Calculated properties

* 4H-SiC, Be<sub>Si</sub>-As<sub>Si</sub> associate, global-minimum configuration found for each charge state: HSE (remark: not checked against measurements) lowest principal value of the force dipole tensor at defect charge q = 0 (positive when it dilates the crystal) 0.3 eV, middle principal value of the elastic dipole tensor P<sub>ij</sub> at q = 0 (positive = expands the crystal) 2.9 eV, largest principal value of the elastic dipole tensor in charge state 0 (positive for lattice expansion) 3.1 eV
* F-43m InSb host with silicon incorporated at 1.56% of the indium lattice positions (2.3×10²⁰ cm⁻³), neutral dopants in a periodic supercell, lattice constants fixed at the undoped r2SCAN+rVV10 values, without SOC: r²SCAN (remark: not checked against measurements; the band is ill-defined at some k-points) ratio of doped to pristine band group velocity at the Fermi level, with supercell folding corrected for 1, unfolded-band spectral weight at k<sub>F</sub> 94 %, contribution of silicon orbitals to the band on the Fermi surface (FS) 2.1 %, fraction of the band on the replaced host atom prior to doping, at the Fermi surface 0.8 %
* NH<sub>2</sub>/NH-terminated β-Si<sub>3</sub>N<sub>4</sub>(0001) with 6.0 NH<sub>2</sub> nm⁻² and 6.0 NH nm⁻², N atom (in C4H13N2Si; bonded to 2 H and Si; accepting an H bond from N) of the adsorbed product of the step N-SiH2(NHtBu)* + NH2 → N-SiH(NH2)(NHtBu)* + H (earlier: SiH2(NHtBu)2 binds at N-H and loses NHtBu as tBuNH2), 0.67 nm⁻² coverage: PBEsol ΔSCF on r2SCAN+rVV10 geometries (remark: not checked against measurements; the product may have lower forms) core-level N 1s binding-energy shift (relative to N bonded to H, C and Si in gaseous SiH2(NHtBu)2) -0.90 eV
* ordered Hf<sub>0.5</sub>Zr<sub>0.5</sub>O<sub>2</sub> (Pc), H<sub>i</sub>-C<sub>O</sub> associate, O position, neighbour shell 1 Hf + 2 Zr averaging 2.11 Å, spin moment 0 μB at q = +1, 1 μB at q = 0: HISS + one-dimensional multiphonon theory with HSE06 coupling (remark: a lower electronic state was found; one charge is never the lowest (negative U); the carrier changes its orbital on the way; one vibration describes it poorly; from an extrapolated curve; near or past the s-wave limit, so it only shows fast capture; such values missed their lab check badly, and real capture can be far faster) direct multiphonon electron capture cross-section at 300 K, charge state +1 1e-14 cm²
* amorphous indium gallium zinc oxide with an atomic ratio of In:Ga:Zn = 1:4:1, 102 O atoms, pristine, quenched model 8: r²SCAN (remark: not checked against measurements; a learned potential made the glass) atom-to-atom spread (1σ) of the initial-state O 1s shift 0.35 eV, most negative O 1s core-level binding-energy shift from the average (initial-state approximation) -0.81 eV, maximum ΔE<sub>B</sub>(O 1s) (initial-state, relative to the atoms' mean) 0.79 eV
* reaction TiCpCl3* → Ti(cyclo[CCHCHCHCH])Cl3* + H* on Al-terminated Al3Ti(110) precovered with 7.1 CH3 per nm², lateral cell area: 1.4 nm²: optB88-vdW//rev-vdW-DF2 (remark: the same calculation in rev-vdW-DF2 missed its lab check on clean surfaces' barriers; the layer has a lower arrangement that the search missed; the search may have missed a lower arrangement of the layer; the layer is metastable) apparent activation energy relative to the gas-phase reactant 1.68 eV
* conversion of MoBr<sub>4</sub>* and H* to MoBr<sub>3</sub>* and HBr* on the mixed Mo–N termination of β-Mo<sub>2</sub>N(001): optB88-vdW//rev-vdW-DF2 (remark: the same calculation in rev-vdW-DF2 missed its lab check; the program warned about an electronic state; close to its periodic image, so may depend on the cell's size; a much lower path may exist; the path's real top is probably higher; probably too high; only an estimate, as no saddle converged; a reactant or product has no intact minimum) activation barrier with respect to the separately adsorbed reactants 2.92 eV
* the gas-phase protolysis GeCl4 + CH3CH(CH3)OH → GeCl3OCH(CH3)2 + HCl: r2SCAN-D4//ωB97X-D3(BJ) (remark: the same calculation in ωB97M-V missed its lab check on activation energies) 298 K activation enthalpy for the singlet channel measured from the separated-reactant asymptote 46.0 kJ/mol
* α-cristobalite SiO<sub>2</sub>(101) slab bearing 4.9 single silanols (≡Si-OH) per square nanometer of surface, band of the antisymmetric Si-O stretch of O bonded to two Si (one mode per cell) at the reacting site before the step O-SiMe3* + AlMe2(OiPr) → O-AlMe(OiPr)* + SiMe4 (earlier: SiMe3(NMe2) binds at O-H and loses NMe2 as HNMe2), A<sub>cell</sub> = 1.6 nm²: rev-vdW-DF2 (remark: not checked against measurements) out-of-plane IR intensity per cell 330 km/mol
* zinc-blende GaAs (F-43m), O on As's site next to Si on Ga's site, charge +2, Cs symmetry: PBEsol at r2SCAN's lattice O-Si bond distance at the defect in the 64-site cell with one k-point 1.645 angstrom
* corundum (Al<sub>2</sub>O<sub>3</sub>), Mg<sub>Al</sub>-C<sub>Al</sub> associate, charge +2, spin 1, about C1 symmetry, nucleus: Mg with 6 O at 1.94 to 2.25 Å, part of the defect, 1.97 Å from the atom with the most spin: DD-PBE0 on HSE06 geometries atomic spin population (Voronoi partitioning) -0.002 electrons
* cubic CaF<sub>2</sub> (Fm-3m), diffusion of interstitial Hf, path: the lowest for long-range travel, charge +2: HSE (remark: a rival form or path lies close; the supercell may bias an open shell's anisotropy; not checked against measurements) minimum ∂E<sub>m</sub>/∂ε<sub>biax</sub> over orientations, (001) plane, tensile strain positive -161 meV/%, strain derivative of the migration barrier for biaxial strain in the (001) plane (tensile positive), maximum over orientations -66 meV/%, lower limit over orientations of the slope of hopping barrier versus tensile strain, uniaxial loading along [110] -106 meV/%, max. dE_m/dε over orientations (uniaxial stress ∥ [110], tensile ε > 0) 71 meV/%